DFT results

SiO2/Si(001) (model 3), Si dangling bond (backed by three Si, a centre of the Pb family) near the interface, 0.9 Å into the Si from interface 1, total charge 0, reaction: Si-H + H′2 → Si-H′ + HH′ by r²SCAN+rVV10 + transition-state theory with a kT/h prefactor (remark: one path at one site in one model; the same calculation in HSE06 missed its lab check) → log10 k_f (k_f in s⁻¹, ZPE-corrected) at 125 °C -19.0, log10 k_f (k_f in s⁻¹, ZPE-corrected) at 400 °C -5.7, log10 k_r (s⁻¹, ZPE-corrected, T = 125 °C) -17.3, log10 k_r (s⁻¹, ZPE-corrected, T = 400 °C) -4.7
aqueous acid attack by H3O⁺ on cluster-modeled SnO2 (Sn(OH)3-OSn(OH)3) with hydrolytic Sn-O bond rupture, extra explicit H2O: 4, etchant: 1 mol/L, reaction type: hydrolysis by r²SCAN-D4/SMD//B3LYP-D4 (remark: this method missed its lab check; the change with temperature is unreliable; the metal has fewer neighbors than in many solids, so may react far more easily than its film; the metal may hold too few waters; ωB97M-V's barriers on metals are below measured ones; forms with a further bridge, which can be much lower, were left out) → log10 of the per-bond transition state theory rate in s⁻¹ at 80 °C in 1 M etchant 6.8, log10 of the per-bond transition state theory rate in s⁻¹ at 160 °C in 1 M etchant 7.9
gaseous IrCp(CO)(NCMe), name: (acetonitrile)(carbonyl)(cyclopentadienyl)iridium by ωB97X-D3(BJ) → Ir Hirshfeld charge 0.13 e, charge on the Cp moiety from Hirshfeld population analysis 0.05 e, q_Hirshfeld(CO) -0.06 e, Hirshfeld group charge of the NCMe ligand -0.12 e
Al(N(CH3)2)(dmap) adsorbed on Al-terminated NiAl(100), dmap: 1-dimethylamino-2-propoxide by rev-vdW-DF2 → largest Al-N bond length inside the adsorbate 2.09 Å, largest C-N bond length inside the adsorbate 1.49 Å
θ-TaN(0001), with a full layer of NH in the places of the next N, reaction N-Ta(NtBu)(NEt2)2* + H → N-Ta(NtBu)(NEt2)* + HNEt2 (ligand's removal by a hydrogen atom; following N-H* + Ta(NtBu)(NEt2)3 → N-Ta(NtBu)(NEt2)2* + HNEt2; the grafted Ta is bonded to one N of the surface), 0.89 nm² cell by r²SCAN+rVV10 (remark: not checked against measurements) → E_a from the adsorbed state 0.97 eV
reaction Rh(CH2CHCHCH2)(Cp)* → Rh(CH2CHCCH2)(Cp)* + H* on Rh(111) precovered with 7.6 CO per nm², A = 1.57 nm² by harmonic transition-state theory on rev-vdW-DF2 (remark: this method missed its lab check on clean surfaces' barriers; may be too fast, as any rise to the separated fragments isn't counted) → log10 of the reactive sticking coefficient at 300 °C, neglecting site blocking by the layer 0.0
molybdenum disilicide (I4/mmm), brittle cleavage along a (001) sheet of Se solutes occupying Si lattice sites, C11b structure, Se sheet of 2.44 nm⁻² or 1 per 4 primitive surface cells, uncharged cell, fracture plane between atomic layers spaced 1.33 Å, Si outermost on each face by r²SCAN (remark: not checked against measurements) → W_sep(with Se) − W_sep(pure) per Se atom for rigid cleavage -2.77 eV, critical cleavage stress σ_c for rigid separation 29.7 GPa, peak traction change Δσ_max/σ_max,0 relative to the pure crystal -16.1 %
α-cristobalite SiO2(101) with 4.9 single silanols per nm², band of the bend of OH bonded to Si (mixed with the motion of the slab's own bonds; Si-O stretch of OH bonded to Si; the lower in wavenumber of 2 such; 2 modes per cell) at the reacting site after the step O-H* + HfCl4 → O-HfCl3* + HCl, 1.6 nm² cell by r²SCAN+rVV10 (remark: such values missed their lab check in r2SCAN+rVV10; the product may have lower forms; less sure, as it couples to atoms that were held) → ω_harm (lowest mode of the band) 858 1/cm, harmonic vibrational frequency of the band's highest mode 875 1/cm, harmonic wavenumber for polarization perpendicular to the surface 874 1/cm, harmonic vibrational frequency (E ∥ surface) 861 1/cm
the reaction NH3* → NH2* + H* on Ru(0001) precovered with 1.3 hfac per nm², 1.59 nm² cell, hfac: hexafluoroacetylacetonate by rev-vdW-DF2 (remark: not checked against measurements) → reaction energy with each species adsorbed separately 0.24 eV
Mo(N(CH3)2)4 + Si2H6 → Mo(N(CH3)2)3(SiH3) + SiH3N(CH3)2 (silylation, gas phase) by ωB97X-D3(BJ) (remark: a ground state's spin is unsure) → Δ_rS(298 K, 1 bar) 53.6 J/(mol K), ZPE correction to ΔH_rxn 0.4 kJ/mol
aqueous oxidation of the Si-Sb bond of SiH2(OH)-SbH2 (a cluster model of antimony-doped silicon) by H2O2 with HCl, 3 additional explicit water molecules, 1 M preassociated etchant, stepwise oxidation by PBE0-D3(BJ)/SMD//B3LYP-D4 (remark: this method missed its lab check) → G(reactant complex) − G(separated reactants) at 25 °C 14.0 kJ/mol, Gibbs free energy of the first transition state (Si-O bond formation and H transfer) relative to the separated reactants at 25 °C 63.1 kJ/mol, Gibbs free energy of the intermediate (adduct) relative to the separated reactants at 25 °C 45.8 kJ/mol, relative free energy of TS2 with respect to the isolated reactants (Sb-O formation, Si-Sb and O-O bond cleavage, transfer of 3 H, at 25 °C) 78.9 kJ/mol, G_rel of the product complex (25 °C, reference: infinitely separated reactants) -428.9 kJ/mol
Pt(CH3)2(CO)2* → Pt(CH2)(CH3)(CO)2* + H* on Si-terminated PtSi(011) (b < a < c) with 17.7 Pt nm⁻² preadsorbed, A = 1.58 nm² by harmonic transition-state theory on rev-vdW-DF2 (remark: this method missed its lab check on clean surfaces' barriers; an adsorbed state may be short-lived; it may split as it lands; the surface itself rearranges; only an estimate, as no saddle converged; may be too fast, as any rise to the separated fragments isn't counted) → log10 k_f(200 °C) in s⁻¹ 8.6, log10 k_f(300 °C) in s⁻¹ 9.2, log10 k_f(400 °C) in s⁻¹ 9.7
bare AlN (11-20) surface, neutral Sn atom on Al's site, simulation cell of area 1.07 nm² by HSE06-D3(BJ)//r²SCAN+rVV10 (remark: r2SCAN+rVV10 missed its lab check; the reference has a trapped carrier, so it depends on that one's depth) → segregation energy from the fifth atomic layer to the top atomic layer, negative if favourable -3.10 eV, segregation energy from the fifth atomic layer to the second atomic layer (negative if favourable) -0.74 eV, segregation energy from the fifth to the third atomic layer, negative if favorable -0.60 eV, segregation energy from the fifth atomic layer to the fourth atomic layer (negative if favourable) -0.18 eV
amorphous oxide with a metal composition of In:Ga:Zn = 2:1:2, In atom (bonded to 5 O at 2.15 to 2.27 Å), pristine structure from quench run 6 by r²SCAN (remark: such values missed their lab check, which had only other elements; a learned potential made the glass) → ¹¹⁵In quadrupole coupling C_Q (eQV_zz/h) 196 MHz, asymmetry parameter of the nuclear quadrupole interaction 0.79
Ti(CH3)Cl3···CH3OH precursor complex on the gas-phase protolysis pathway to Ti(CH3O)Cl3 + CH4, spin multiplicity 1 by ωB97M-V//ωB97X-D3(BJ) (remark: not checked against measurements) → H − H(separated reactants) at 298 K -45.3 kJ/mol
Al3Ir (P63/mmc), freestanding 1.94-nm-thick (10-10)-oriented thin film, 16-layer slab, Al-terminated on both sides by r²SCAN (remark: partly reconstructed from the ideal cut) → electronic density of states at the Fermi energy, N(E_F) 0.175 states/(eV atom)
corundum (alumina), Cl on the O site next to Cl on the O site, charge +1, spin 1/2, about C1 symmetry, nucleus: O with 4 Al at 1.80 to 2.01 Å, 1.8 Å from the atom with the most spin by r²SCAN on HSE06 geometries (remark: this charge is never the stable one) → local spin population from Voronoi analysis 0.036 electrons
aqueous conversion of [Mn(C3H2O4)2(H2O)2]²⁻ (octahedral, sextet, ligand bound by 4 carboxyl O) to [Mn(C3H2O4)2]²⁻ (tetrahedral, sextet, ligand bound by 4 carboxyl O), balanced by liquid water; ligand, in any protonation state: malonate by PBE0-D3(BJ)/SMD//B3LYP-D4 with no outer waters (remark: not checked against measurements) → ΔG°(25 °C) 6.9 kJ/mol
iridium (Fm-3m), C_i-F_Ir defect pair (F off-center), supercell: 108 sites, separation: 4.77 Å, shared host neighbors: none, Ir neighbors: 6 for C, 3 for F by r²SCAN (remark: not checked against measurements; may include binding to the vacancy beside F; the interaction reaches far, so further shells and periodic images may matter) → binding energy (positive for attraction) 0.130 eV
one C atom on free-standing monolayer h-BN with a divacancy, at the transition state for passing through by HSE06-D3(BJ) on r²SCAN+rVV10 geometries (remark: the top is a crossing of two spin states, not a saddle) → calculated electronic bandgap at the Gamma point (periodic sheet, 70 atoms) 1.70 eV
β-Si3N4(0001) passivated by 6.0 NH2 and 6.0 NH per nm², etch step (*N)2(*NH)Si(NH2) + HCl(g) + H2O(g) → (*N)2(*NH)SiCl + H2O(g) + NH3(g) (HCl replacing NH2, with H2O as the proton's relay), cell area 1.50 nm² by HSE06-D3(BJ)//r²SCAN+rVV10 (remark: not checked against measurements; a proton is already shared or passed in the adsorbed state) → co-adsorption energy of both molecules before reaction (negative if bound) -1.78 eV
diamond cubic silicon, substitutional Pb, charge-neutral by r²SCAN + T-matrix (remark: not checked against measurements) → lowest phonon resonance frequency (sharp or broad resonance) in the scattering phase shifts 2.0 THz
orthorhombic (Pca2_1) Hf0.5Zr0.5O2(111) ferroelectric capacitor with Ru(0001) electrodes at zero bias, 6 cation planes thick, ordered alloy, hcp Ru strained to fit the film, abrupt single-domain model, polarization counted from cubic fluorite, with Zn in place of all the outermost cations and 1 O removed for each outermost cation at its top interface by PBEsol on r²SCAN+rVV10 geometries (remark: not checked against measurements; such voltages were far off in lab checks, mostly with the wrong sign) → internal bias voltage at zero displacement field (top minus bottom electron barrier height) 0.85 V
amorphous InGaZnO4 (cooled at 3 K/ps), Ga atom (bonded to 4 O; 3.88 Å from the defect) at an O vacancy with one H 2.3 Å away (charge -1; as H on metal; the missing O was bonded to 2 In and 1 Ga; the metals nearest to the vacant site are Ga at 1.4 Å, In at 1.8 Å, In at 2.2 Å, Ga at 3.3 Å and Zn at 3.5 Å) by HSE06 on r²SCAN geometries (remark: such values missed their lab check; a learned potential made the glass; metals trap two of the electrons, and in HSE06 such forms are almost never as stable as charge +1) → C_Q (e²qQ/h) of ⁷¹Ga -14.4 MHz